DFT results

We ran binary-encounter-Bethe (BEB) theory on Hartree-Fock orbitals with an ωB97M-V threshold on gaseous Mo(CO)4(PF3) (name: tetracarbonyl(trifluorophosphine)molybdenum) (remark: not checked against measurements; Hartree-Fock's electronic state may differ from DFT's) and found that its 70 eV total electron ionisation (EI) cross-section is 19.2 Å², its 100 eV total electron ionisation (EI) cross-section is 19.9 Å², its 200 eV total electron ionisation (EI) cross-section is 17.3 Å², its 500 eV total electron ionisation (EI) cross-section is 10.9 Å² and its 1000 eV total electron ionisation (EI) cross-section is 6.84 Å².
When gaseous AlMe2(dmae) (name: (2-dimethylaminoethoxo)dimethylaluminium) is calculated with binary-encounter-Bethe (BEB) theory on Hartree-Fock orbitals with an ωB97M-V threshold (remark: not checked against measurements), the 70 eV total electron ionisation (EI) cross-section is 22.1 Å², the 100 eV total electron ionisation (EI) cross-section is 21.7 Å², the 200 eV total electron ionisation (EI) cross-section is 17.3 Å², the 500 eV total electron ionisation (EI) cross-section is 10.2 Å² and the 1000 eV total electron ionisation (EI) cross-section is 6.20 Å².
When gaseous B(NH2)3 (name: triaminoborane) is calculated with binary-encounter-Bethe (BEB) theory on Hartree-Fock orbitals with an ωB97M-V threshold (remark: not checked against measurements), the 70 eV total electron ionisation (EI) cross-section is 9.72 Å², the 100 eV total electron ionisation (EI) cross-section is 9.57 Å², the 200 eV total electron ionisation (EI) cross-section is 7.71 Å², the 500 eV total electron ionisation (EI) cross-section is 4.58 Å² and the 1000 eV total electron ionisation (EI) cross-section is 2.79 Å².
We ran binary-encounter-Bethe (BEB) theory on Hartree-Fock orbitals with an ωB97M-V threshold on gaseous SiF(NH2) (name: amidofluorosilicon) (remark: not checked against measurements) and found that its 70 eV total electron ionisation (EI) cross-section is 6.24 Å², its 100 eV total electron ionisation (EI) cross-section is 6.18 Å², its 200 eV total electron ionisation (EI) cross-section is 5.06 Å², its 500 eV total electron ionisation (EI) cross-section is 3.06 Å² and its 1000 eV total electron ionisation (EI) cross-section is 1.88 Å².
We ran binary-encounter-Bethe (BEB) theory on Hartree-Fock orbitals with an ωB97M-V threshold on gaseous SiCpMe3 (name: (cyclopentadienyl)trimethylsilane) (remark: not checked against measurements) and found that its 70 eV total electron ionisation (EI) cross-section is 22.8 Å², its 100 eV total electron ionisation (EI) cross-section is 22.0 Å², its 200 eV total electron ionisation (EI) cross-section is 17.2 Å², its 500 eV total electron ionisation (EI) cross-section is 9.99 Å² and its 1000 eV total electron ionisation (EI) cross-section is 6.02 Å².
We ran binary-encounter-Bethe (BEB) theory on Hartree-Fock orbitals with an ωB97M-V threshold on gaseous WO(OMe) (name: methoxooxotungsten) (remark: not checked against measurements; Hartree-Fock's electronic state may differ from DFT's) and found that its 70 eV total electron ionisation (EI) cross-section is 10.0 Å², its 100 eV total electron ionisation (EI) cross-section is 10.0 Å², its 200 eV total electron ionisation (EI) cross-section is 8.31 Å², its 500 eV total electron ionisation (EI) cross-section is 5.07 Å² and its 1000 eV total electron ionisation (EI) cross-section is 3.12 Å².
We ran binary-encounter-Bethe (BEB) theory on Hartree-Fock orbitals with an ωB97M-V threshold on gaseous TeH(OMe) (name: hydrido(methoxo)tellurium) (remark: not checked against measurements) and found that its 70 eV total electron ionisation (EI) cross-section is 9.45 Å², its 100 eV total electron ionisation (EI) cross-section is 9.04 Å², its 200 eV total electron ionisation (EI) cross-section is 7.03 Å², its 500 eV total electron ionisation (EI) cross-section is 4.07 Å² and its 1000 eV total electron ionisation (EI) cross-section is 2.45 Å².
We ran binary-encounter-Bethe (BEB) theory on Hartree-Fock orbitals with an ωB97M-V threshold on gaseous RuH3 (name: ruthenium trihydride) (remark: not checked against measurements; Hartree-Fock's electronic state may differ from DFT's) and found that its 70 eV total electron ionisation (EI) cross-section is 7.11 Å², its 100 eV total electron ionisation (EI) cross-section is 6.85 Å², its 200 eV total electron ionisation (EI) cross-section is 5.45 Å², its 500 eV total electron ionisation (EI) cross-section is 3.23 Å² and its 1000 eV total electron ionisation (EI) cross-section is 1.97 Å².
When gaseous RuOBr (name: bromooxoruthenium) is calculated with binary-encounter-Bethe (BEB) theory on Hartree-Fock orbitals with an ωB97M-V threshold (remark: not checked against measurements; its ionization threshold is unsure; Hartree-Fock's electronic state may differ from DFT's; a ground state's spin is unsure), the 70 eV total electron ionisation (EI) cross-section is 9.68 Å², the 100 eV total electron ionisation (EI) cross-section is 9.47 Å², the 200 eV total electron ionisation (EI) cross-section is 7.67 Å², the 500 eV total electron ionisation (EI) cross-section is 4.61 Å² and the 1000 eV total electron ionisation (EI) cross-section is 2.82 Å².
We ran binary-encounter-Bethe (BEB) theory on Hartree-Fock orbitals with an ωB97M-V threshold on gaseous SeF (name: selenium monofluoride) (remark: not checked against measurements) and found that its 70 eV total electron ionisation (EI) cross-section is 4.60 Å², its 100 eV total electron ionisation (EI) cross-section is 4.52 Å², its 200 eV total electron ionisation (EI) cross-section is 3.67 Å², its 500 eV total electron ionisation (EI) cross-section is 2.21 Å² and its 1000 eV total electron ionisation (EI) cross-section is 1.35 Å².
When gaseous SiHCl (name: chlorosilylene) is calculated with binary-encounter-Bethe (BEB) theory on Hartree-Fock orbitals with an ωB97M-V threshold (remark: not checked against measurements), the 70 eV total electron ionisation (EI) cross-section is 7.14 Å², the 100 eV total electron ionisation (EI) cross-section is 6.65 Å², the 200 eV total electron ionisation (EI) cross-section is 4.93 Å², the 500 eV total electron ionisation (EI) cross-section is 2.74 Å² and the 1000 eV total electron ionisation (EI) cross-section is 1.62 Å².
When gaseous Te(OH) (name: hydroxotellurium) is calculated with binary-encounter-Bethe (BEB) theory on Hartree-Fock orbitals with an ωB97M-V threshold (remark: not checked against measurements), the 70 eV total electron ionisation (EI) cross-section is 6.70 Å², the 100 eV total electron ionisation (EI) cross-section is 6.31 Å², the 200 eV total electron ionisation (EI) cross-section is 4.83 Å², the 500 eV total electron ionisation (EI) cross-section is 2.77 Å² and the 1000 eV total electron ionisation (EI) cross-section is 1.66 Å².
We ran binary-encounter-Bethe (BEB) theory on Hartree-Fock orbitals with an ωB97M-V threshold on gaseous InCl(NMe3) (name: chloro(trimethylamine)indium) (remark: not checked against measurements) and found that its 70 eV total electron ionisation (EI) cross-section is 17.7 Å², its 100 eV total electron ionisation (EI) cross-section is 17.2 Å², its 200 eV total electron ionisation (EI) cross-section is 13.8 Å², its 500 eV total electron ionisation (EI) cross-section is 8.19 Å² and its 1000 eV total electron ionisation (EI) cross-section is 5.01 Å².
When gaseous Se(NH2)(OiPr) (name: amido(isopropoxo)selenium) is calculated with binary-encounter-Bethe (BEB) theory on Hartree-Fock orbitals with an ωB97M-V threshold (remark: not checked against measurements), the 70 eV total electron ionisation (EI) cross-section is 15.5 Å², the 100 eV total electron ionisation (EI) cross-section is 15.2 Å², the 200 eV total electron ionisation (EI) cross-section is 12.1 Å², the 500 eV total electron ionisation (EI) cross-section is 7.15 Å² and the 1000 eV total electron ionisation (EI) cross-section is 4.34 Å².
We ran binary-encounter-Bethe (BEB) theory on Hartree-Fock orbitals with an ωB97M-V threshold on gaseous Ir(PF3)4 (name: tetrakis(trifluorophosphine)iridium) (remark: not checked against measurements; Hartree-Fock's electronic state may differ from DFT's) and found that its 70 eV total electron ionisation (EI) cross-section is 22.1 Å², its 100 eV total electron ionisation (EI) cross-section is 23.7 Å², its 200 eV total electron ionisation (EI) cross-section is 21.7 Å², its 500 eV total electron ionisation (EI) cross-section is 14.3 Å² and its 1000 eV total electron ionisation (EI) cross-section is 9.08 Å².
We ran binary-encounter-Bethe (BEB) theory on Hartree-Fock orbitals with an ωB97M-V threshold on gaseous SiMe3(OEt) (name: ethoxytrimethylsilane) (remark: not checked against measurements) and found that its 70 eV total electron ionisation (EI) cross-section is 18.3 Å², its 100 eV total electron ionisation (EI) cross-section is 18.0 Å², its 200 eV total electron ionisation (EI) cross-section is 14.3 Å², its 500 eV total electron ionisation (EI) cross-section is 8.39 Å² and its 1000 eV total electron ionisation (EI) cross-section is 5.08 Å².
When gaseous SnCl2(py) (name: dichloro(pyridine)tin) is calculated with binary-encounter-Bethe (BEB) theory on Hartree-Fock orbitals with an ωB97M-V threshold (remark: not checked against measurements), the 70 eV total electron ionisation (EI) cross-section is 21.8 Å², the 100 eV total electron ionisation (EI) cross-section is 21.0 Å², the 200 eV total electron ionisation (EI) cross-section is 16.3 Å², the 500 eV total electron ionisation (EI) cross-section is 9.40 Å² and the 1000 eV total electron ionisation (EI) cross-section is 5.66 Å².
We ran binary-encounter-Bethe (BEB) theory on Hartree-Fock orbitals with an ωB97M-V threshold on gaseous SH(NMe2) (name: (dimethylamido)hydridosulfur) (remark: not checked against measurements) and found that its 70 eV total electron ionisation (EI) cross-section is 11.5 Å², its 100 eV total electron ionisation (EI) cross-section is 11.1 Å², its 200 eV total electron ionisation (EI) cross-section is 8.74 Å², its 500 eV total electron ionisation (EI) cross-section is 5.07 Å² and its 1000 eV total electron ionisation (EI) cross-section is 3.06 Å².
We ran binary-encounter-Bethe (BEB) theory on Hartree-Fock orbitals with an ωB97M-V threshold on gaseous GaI (name: gallium monoiodide) (remark: not checked against measurements) and found that its 70 eV total electron ionisation (EI) cross-section is 8.84 Å², its 100 eV total electron ionisation (EI) cross-section is 8.08 Å², its 200 eV total electron ionisation (EI) cross-section is 5.99 Å², its 500 eV total electron ionisation (EI) cross-section is 3.48 Å² and its 1000 eV total electron ionisation (EI) cross-section is 2.14 Å².
We ran binary-encounter-Bethe (BEB) theory on Hartree-Fock orbitals with an ωB97M-V threshold on gaseous AsH(tBu) (name: (tert-butyl)hydridoarsenic) (remark: not checked against measurements) and found that its 70 eV total electron ionisation (EI) cross-section is 15.0 Å², its 100 eV total electron ionisation (EI) cross-section is 14.3 Å², its 200 eV total electron ionisation (EI) cross-section is 11.1 Å², its 500 eV total electron ionisation (EI) cross-section is 6.34 Å² and its 1000 eV total electron ionisation (EI) cross-section is 3.81 Å².
We ran binary-encounter-Bethe (BEB) theory on Hartree-Fock orbitals with an ωB97M-V threshold on gaseous SiMe2(NH2)2 (name: diaminodimethylsilane) (remark: not checked against measurements) and found that its 70 eV total electron ionisation (EI) cross-section is 14.0 Å², its 100 eV total electron ionisation (EI) cross-section is 13.6 Å², its 200 eV total electron ionisation (EI) cross-section is 10.8 Å², its 500 eV total electron ionisation (EI) cross-section is 6.30 Å² and its 1000 eV total electron ionisation (EI) cross-section is 3.81 Å².
We ran binary-encounter-Bethe (BEB) theory on Hartree-Fock orbitals with an ωB97M-V threshold on gaseous SeCl(NH2) (name: amidochloroselenium) (remark: not checked against measurements) and found that its 70 eV total electron ionisation (EI) cross-section is 9.64 Å², its 100 eV total electron ionisation (EI) cross-section is 9.20 Å², its 200 eV total electron ionisation (EI) cross-section is 7.09 Å², its 500 eV total electron ionisation (EI) cross-section is 4.06 Å² and its 1000 eV total electron ionisation (EI) cross-section is 2.43 Å².
We ran binary-encounter-Bethe (BEB) theory on Hartree-Fock orbitals with an ωB97M-V threshold on gaseous Se(NH2) (name: amidoselenium) (remark: not checked against measurements; its ionization threshold is unsure) and found that its 70 eV total electron ionisation (EI) cross-section is 6.86 Å², its 100 eV total electron ionisation (EI) cross-section is 6.47 Å², its 200 eV total electron ionisation (EI) cross-section is 4.92 Å², its 500 eV total electron ionisation (EI) cross-section is 2.80 Å² and its 1000 eV total electron ionisation (EI) cross-section is 1.67 Å².
We ran binary-encounter-Bethe (BEB) theory on Hartree-Fock orbitals with an ωB97M-V threshold on gaseous CClBr2I (name: dibromochloroiodomethane) (remark: not checked against measurements) and found that its 70 eV total electron ionisation (EI) cross-section is 17.2 Å², its 100 eV total electron ionisation (EI) cross-section is 16.1 Å², its 200 eV total electron ionisation (EI) cross-section is 12.2 Å², its 500 eV total electron ionisation (EI) cross-section is 6.83 Å² and its 1000 eV total electron ionisation (EI) cross-section is 4.07 Å².
When gaseous GeHMeCl (name: chlorohydrido(methyl)germanium) is calculated with binary-encounter-Bethe (BEB) theory on Hartree-Fock orbitals with an ωB97M-V threshold (remark: not checked against measurements), the 70 eV total electron ionisation (EI) cross-section is 9.95 Å², the 100 eV total electron ionisation (EI) cross-section is 9.41 Å², the 200 eV total electron ionisation (EI) cross-section is 7.14 Å², the 500 eV total electron ionisation (EI) cross-section is 4.04 Å² and the 1000 eV total electron ionisation (EI) cross-section is 2.41 Å².
When gaseous MnCp(OH) (name: (cyclopentadienyl)(hydroxo)manganese) is calculated with binary-encounter-Bethe (BEB) theory on Hartree-Fock orbitals with an ωB97M-V threshold (remark: not checked against measurements; its ionization threshold is unsure; Hartree-Fock's electronic state may differ from DFT's), the 70 eV total electron ionisation (EI) cross-section is 15.4 Å², the 100 eV total electron ionisation (EI) cross-section is 15.3 Å², the 200 eV total electron ionisation (EI) cross-section is 12.6 Å², the 500 eV total electron ionisation (EI) cross-section is 7.66 Å² and the 1000 eV total electron ionisation (EI) cross-section is 4.73 Å².
When gaseous AlH3(NHMe2) (name: (dimethylamine)trihydridoaluminium) is calculated with binary-encounter-Bethe (BEB) theory on Hartree-Fock orbitals with an ωB97M-V threshold (remark: not checked against measurements), the 70 eV total electron ionisation (EI) cross-section is 12.2 Å², the 100 eV total electron ionisation (EI) cross-section is 11.6 Å², the 200 eV total electron ionisation (EI) cross-section is 8.95 Å², the 500 eV total electron ionisation (EI) cross-section is 5.13 Å² and the 1000 eV total electron ionisation (EI) cross-section is 3.08 Å².
We ran binary-encounter-Bethe (BEB) theory on Hartree-Fock orbitals with an ωB97M-V threshold on gaseous CuCp(CO) (name: carbonyl(cyclopentadienyl)copper) (remark: not checked against measurements; Hartree-Fock's electronic state may differ from DFT's) and found that its 70 eV total electron ionisation (EI) cross-section is 15.1 Å², its 100 eV total electron ionisation (EI) cross-section is 15.3 Å², its 200 eV total electron ionisation (EI) cross-section is 13.1 Å², its 500 eV total electron ionisation (EI) cross-section is 8.36 Å² and its 1000 eV total electron ionisation (EI) cross-section is 5.28 Å².
We ran binary-encounter-Bethe (BEB) theory on Hartree-Fock orbitals with an ωB97M-V threshold on gaseous SiH(NH2)3 (name: triaminosilane) (remark: not checked against measurements) and found that its 70 eV total electron ionisation (EI) cross-section is 10.9 Å², its 100 eV total electron ionisation (EI) cross-section is 10.7 Å², its 200 eV total electron ionisation (EI) cross-section is 8.52 Å², its 500 eV total electron ionisation (EI) cross-section is 5.02 Å² and its 1000 eV total electron ionisation (EI) cross-section is 3.04 Å².
When gaseous AsH(NHMe)2 (name: bis(methylamino)arsine) is calculated with binary-encounter-Bethe (BEB) theory on Hartree-Fock orbitals with an ωB97M-V threshold (remark: not checked against measurements), the 70 eV total electron ionisation (EI) cross-section is 14.4 Å², the 100 eV total electron ionisation (EI) cross-section is 13.9 Å², the 200 eV total electron ionisation (EI) cross-section is 11.0 Å², the 500 eV total electron ionisation (EI) cross-section is 6.38 Å² and the 1000 eV total electron ionisation (EI) cross-section is 3.85 Å².
We ran binary-encounter-Bethe (BEB) theory on Hartree-Fock orbitals with an ωB97M-V threshold on gaseous Ti(MeCp)I3 (name: triiodo(methylcyclopentadienyl)titanium) (remark: not checked against measurements; Hartree-Fock's electronic state may differ from DFT's) and found that its 70 eV total electron ionisation (EI) cross-section is 31.0 Å², its 100 eV total electron ionisation (EI) cross-section is 29.2 Å², its 200 eV total electron ionisation (EI) cross-section is 22.2 Å², its 500 eV total electron ionisation (EI) cross-section is 12.6 Å² and its 1000 eV total electron ionisation (EI) cross-section is 7.56 Å².
We ran binary-encounter-Bethe (BEB) theory on Hartree-Fock orbitals with an ωB97M-V threshold on gaseous Hf(SH)4 (name: tetrakis(sulfanyl)hafnium) (remark: not checked against measurements; Hartree-Fock's electronic state may differ from DFT's) and found that its 70 eV total electron ionisation (EI) cross-section is 19.3 Å², its 100 eV total electron ionisation (EI) cross-section is 18.1 Å², its 200 eV total electron ionisation (EI) cross-section is 13.6 Å², its 500 eV total electron ionisation (EI) cross-section is 7.68 Å² and its 1000 eV total electron ionisation (EI) cross-section is 4.58 Å².